Computed values

r2SCAN + spin-orbit coupling gives delafossite copper(I) gallium oxide [R-3m] a spin-splitting energy ΔE (VB) of 0.00 meV, a valence-band spin-splitting constant of 0.00 eV Å, a SOC-induced conduction-band spin splitting of 0.00 meV and a CB spin-splitting coefficient α of 0.00 eV Å.